Calculated properties

Within r2SCAN+rVV10, a short-circuited TiB₂(0001)/Zn₀.₆₇Mg₀.₃₃O(0001)/TiB₂(0001) capacitor with a wurtzite film and Ti-terminated electrodes (8 cation planes thick, ordered alloy with zigzag chains of the rarer cation, AlB₂-type TiB₂ strained to fit the film, single domain) (remark: not checked against measurements; the electrode is strained by up to 7.3%; an interface reacted; carriers spilled into the film in r2SCAN+rVV10, so barriers and fields reflect a pinned band edge, not the interface) is found to have an out-of-plane electric field in the film (negative if it opposes the polarization) of 9.7 MV/cm.
the dissociation of adsorbed H₂O to adsorbed OH and H on Ru(0001) with 2.5 preadsorbed acetylacetonate ligands per nm² (1.59 nm² cell, acac: acetylacetonate) was studied in optB88-vdW//rev-vdW-DF2 (remark: the same calculation in rev-vdW-DF2 missed its lab check on clean surfaces' barriers; any barrier to entering the layer is left out), where its energy of the transition state relative to the gas-phase reactant equals 0.05 eV.
A defect pair of Mg on the In site and N on the O site in c-indium sesquioxide (charge +2, spin 1, on the In site with 6 O at a mean 2.19 Å, about C1 symmetry, nucleus: In with 5 O at 2.09 to 2.19 Å and 1 N at 2.55 Å, 2.55 Å from the atom with the most spin) was studied in r2SCAN on HSE06 geometries (remark: the isotropic part lacks core polarization), where its isotropic ¹¹⁵In hyperfine coupling a equals -22.1 MHz and its axial ¹¹⁵In hyperfine coupling b (A∥ = a + 2b) equals 5.64 MHz.
Si on Ga's site next to Zn on Ga's site in beta-Ga2O3 [C2/m] (charge 0, at a 4-fold site of Ga, C1 symmetry, atom: the defect's Si, with 4 O as neighbours) was studied in DFT-r2SCAN, where its single-atom (Einstein) wavenumber (stiffest axis, with all other atoms held) equals 672 cm-1, its single-atom (Einstein) wavenumber (middle axis, with all other atoms held) equals 627 cm-1 and its single-atom (Einstein) wavenumber (softest axis, with all other atoms held) equals 600 cm-1.
Within optB88-vdW//rev-vdW-DF2, the reaction Mo((CH3)3CN)2Cl2(g) + SiH4(g) → Mo(s) + 2 CH3C(CH2)CH3(g) + SiCl2(g) + 3 H2(g) + N2(g) (remark: this method missed its lab check, putting depositions too far uphill) is found to have an electronic reaction energy of 2.86 eV, a reaction free energy with each gas at 1 bar (200 °C) of -1.09 eV, a reaction free energy with each gas at 1 bar (300 °C) of -1.80 eV and a reaction free energy with each gas at 1 bar (400 °C) of -2.52 eV.
Within dielectric-dependent range-separated hybrid r2SCAN, Ta_W in free-standing monolayer 2H-WS₂ under 4% biaxial tensile strain (remark: a charge is only barely stable) is found to have a most stable charge with Fermi level in mid gap of -1 e, a highest stable charge of 1 e and a lowest stable charge of -1 e.
Within DD-r2SCAN, Y on the Ca site in CaF₂ (calcium difluoride) [Fm3̄m] (spin state with total moment 1 μB for defect charge 0 and 0 μB for defect charge -1, metastable form of the defect at charge 0) (remark: one charge is never the lowest (negative U); a lower electronic state was found; such values missed their lab check) is found to have a vertical emission energy if radiative (electron capture at charge 0) of 0.40 eV, a vertical photoionization energy (electron release from charge -1) of 3.33 eV, a vertical emission energy if radiative (hole capture at charge -1) of 9.43 eV and a vertical photoionization energy (hole release from charge 0) of 12.37 eV.
Interstitial Si in wurtzite GaN [P63mc] (charge +2, no free-carrier scattering, 1e20 defects/cm³) was studied in r2SCAN + T-matrix and Boltzmann transport (remark: this method missed its lab check on dopants that give free carriers; the defect's scattering is probably a little low; its structure depends on the supercell's size), where its mean phonon-defect scattering rate from the force-constant change alone (1 THz) equals 0.11 ns⁻¹, its mean phonon-defect scattering rate from the force-constant change alone (1.5 THz) equals 0.66 ns⁻¹, its mean phonon-defect scattering rate from the force-constant change alone (2 THz) equals 2.6 ns⁻¹, its mean phonon-defect scattering rate from the force-constant change alone (3 THz) equals 62 ns⁻¹, its mean phonon-defect scattering rate from the force-constant change alone (4 THz) equals 100 ns⁻¹ and its mean phonon-defect scattering rate from the force-constant change alone (6 THz) equals 120 ns⁻¹.
Within HSE06 ΔSCF on r2SCAN+rVV10 geometries, an S atom (bonded to H and C, and to Al of the surface; donating an H bond to F) of intact adsorbed EtSH on AlN(0001) surface with three F atoms per four surface Al atoms (coverage = 1.00/nm2) (remark: not checked against measurements; the slab has an unscreened polarization field; a bond of the surface opens) is found to have a core-level S 2p3/2 binding-energy shift (relative to S bonded to H and C in gaseous EtSH) of 0.79 eV.
Within PBEsol on r2SCAN geometries, substitutional yttrium on an tantalum site in a-Ru₃₇Ta₃₇N₂₆ (averaged over sites) (remark: not checked against measurements; a learned potential made the glass; some hops differ from the host atom's; only 2 sites gave a value; sites were chosen for an easy hop of the host's atom) is found to have a binding energy to a neighbouring Ta vacancy (positive if they attract) of -0.10 eV and an activation energy of the vacancy hop relative to Ta's own (barrier difference less binding) of -1.08 eV.
An O atom (bonded to 4 In; 2.97 Å from the defect) at an O vacancy holding one H (charge +1; as H on metal; the missing O was bonded to 4 In; nearest metals In at 2.0 Å, In at 2.3 Å, In at 2.4 Å, In at 2.5 Å and In at 3.3 Å) in amorphous indium gallium oxide with an atomic In:Ga ratio of 2:1 was studied in HSE06 on r2SCAN geometries (remark: such values missed their lab check; a learned potential made the glass; includes a lasting rearrangement of the glass), where its quadrupole coupling C_Q of ¹⁷O equals -3.57 MHz.
Within DFT-HSE06, Os on the Al site in α-aluminium oxide [R3̄c] (charge +3, spin 1, about C1 symmetry, nucleus: Al with 6 O at 1.78 to 2.17 Å, 2.92 Å from the atom with the most spin) is found to have a quadrupole coupling eQVzz/h of ²⁷Al of -4.82 MHz, a field-gradient asymmetry η of 0.34, a net spin on the atom (in its Voronoi cell) of 0.004 electrons, a net s spin on the atom (in its PAW sphere) of 0.001 electrons and a net p spin on the atom (in its PAW sphere) of 0.002 electrons.
Within transition-state theory on PBEsol with r2SCAN+rVV10's prefactor, an isolated molybdenum adatom on the (111) surface of gold subjected to 1.5% tensile biaxial strain (remark: not checked against measurements; only a scale, as the barrier is under 3 kT) is found to have a rate per path of hopping in the easiest direction (25 °C) of 1.4e+11 s⁻¹, a rate per path of hopping in the easiest direction (100 °C) of 2.4e+11 s⁻¹, a rate per path of hopping in the easiest direction (250 °C) of 4.3e+11 s⁻¹ and a rate per path of hopping in the easiest direction (400 °C) of 6.1e+11 s⁻¹.
Within HSE06 on r2SCAN geometries, Ga dopant replacing Si at the Frank partial bounding an intrinsic stacking fault in Si (elemental silicon) [Fd3̄m] (Burgers vector 1/3⟨111⟩, line along ⟨110⟩, fault plane (111), core structure: 5/7 ring, with every atom fourfold, one defect per 15.4 Å of line) (remark: the same calculation in r2SCAN missed its lab check) is found to have a binding energy to the dislocation (positive if they attract, Fermi level 0.17 eV above the valence band) of 1.25 eV and a binding energy to the dislocation (positive if they attract, Fermi level 0.92 eV above the valence band) of 0.53 eV.
The etch step (*CH2)SiF3 + H2O(g) → *CH3 + SiF3(OH)(g) (H2O breaking the last Si-C back bond) on SiO₂(101) surface in the α-cristobalite phase with a silanol number of 4.9 OH/nm² (single silanols) (1.63 nm² slab model) was studied in transition-state theory on HSE06-D3(BJ)//r2SCAN+rVV10 with a ωB97M-V cluster correction (remark: r2SCAN+rVV10 missed its lab check on barriers), where its log10 of the rate of crossing the barrier in s⁻¹ (from the gas at 1 Torr, per free site, 25 °C) equals -24.5, its log10 of the rate of crossing the barrier in s⁻¹ (from the gas at 1 Torr, per free site, 250 °C) equals -13.4, its log10 of the rate of crossing the barrier in s⁻¹ (from the gas at 1 Torr, per free site, 600 °C) equals -7.4, its log10 of the rate constant of crossing the barrier in s⁻¹ (from the adsorbed state, 25 °C) equals -23.1, its log10 of the rate constant of crossing the barrier in s⁻¹ (from the adsorbed state, 250 °C) equals -8.4 and its log10 of the rate constant of crossing the barrier in s⁻¹ (from the adsorbed state, 600 °C) equals -0.7.
Within rev-vdW-DF2, Ir(EtCp) adsorbed on Ir(100) is found to have a shortest bond from adsorbate Ir to surface Ir of 2.60 Å, a longest C-C bond length within the adsorbate of 1.52 Å and a longest Ir-C bond length within the adsorbate of 2.29 Å.
A Cl interstitial in Ti₅Si₃ (pentatitanium trisilicide) [P6₃/mcm] (p(HCl) = p(H₂) = 1 bar, assuming no compound formation) was studied in r2SCAN+rVV10 on rescaled r2SCAN geometries (remark: not checked against measurements; beyond the dilute limit, so only a formal value), where its log10 of the solubility in Cl atoms per host atom (100 °C) equals 7.3, its log10 of the solubility in Cl atoms per host atom (400 °C) equals 1.3 and its log10 of the solubility in Cl atoms per host atom (800 °C) equals -1.3.
Ti replacing Ni at a (111) twin boundary in NiSi (MnP-type) (0.88 solute atoms/nm²) was studied in LAK + Landauer transport (remark: the same calculation in r2SCAN missed its lab check on pure metals' clean boundaries; may not be converged), where its specific resistance added to the clean boundary's equals 0.17 fΩ m², its specific resistance equals 1.80 fΩ m², its mean electron reflection probability equals 52.2 % and its Landauer conductance per area equals 0.2900 ×10¹⁵ S/m².
Within HSE06 on r2SCAN+rVV10 geometries, perovskite SrZrO3 with 2 Sn for Zr in 8 formula units (one quasi-random cell, stress-free) (remark: not checked against measurements) is found to have an energy relative to 0.75 perovskite SrZrO3 + 0.25 perovskite SrSnO3 of -24.0 meV per formula unit.
the reaction Al(CH3CH(CH2)CH3)(iPr-amd)* → Al(CH3CH(CH2)CH3)* + iPr-amd* on Al/Cu-terminated η2-CuAl(001) (axes b < c < a) (iPr-amd: N,N'-diisopropylacetamidinate) was studied in RPBE//rev-vdW-DF2 (remark: this method puts whole depositions too far uphill), where its reaction energy (each species adsorbed separately) equals -0.48 eV.
Within HISS, interstitial hydrogen in amorphous indium gallium tin oxide (In:Ga:Sn = 4:1:1) (remark: a learned potential made the glass; not checked against measurements) is found to have a standard deviation over sites of the transition level (+1/-1, counting only the hydride at -1) of 0.27 eV.
Within HISS + one-dimensional multiphonon theory with HSE06 coupling, a defect pair of P on the C site and interstitial C in 4H-carborundum (quasi-cubic (k) C site, total magnetic moment 0 μB for q = +3 and 1 μB for q = +2, metastable configuration for q = +3) (remark: it has rearranged away from the named sites; the pair isn't bound at some charges; the carrier changes its orbital on the way; one vibration describes it poorly; the repulsion is overstated; such values missed their lab check badly, and real capture can be far faster) is found to have a direct multiphonon capture cross-section at 300 K (hole capture at charge +2) of 2e-20 cm².
A defect pair of Ti on the Hf site and Y on the Zr site in HfZrO₄ (hafnium zirconate) [Pc] (polar orthorhombic phase, Hf and Zr in alternate (001) planes, charge -1, atom: O with 1 Ti at 1.87 Å, 1 Zr at 2.14 Å and 1 Y at 2.18 Å, 1.9 Å from the defect) was studied in DFT-r2SCAN, where its Bader charge of O (ground state) equals -1.25 e and its change in the Bader charge of O (from the perfect crystal) equals 0.07 e.
An O atom (bonded to 1 In and 2 Ga at 1.84 to 2.30 Å) in amorphous indium gallium oxide with an atomic In:Ga ratio of 1:2 (pristine, quenched model 6) was studied in LAK on r2SCAN geometries (remark: such values missed their lab check; a learned potential made the glass), where its quadrupole coupling C_Q of ¹⁷O equals 4.25 MHz.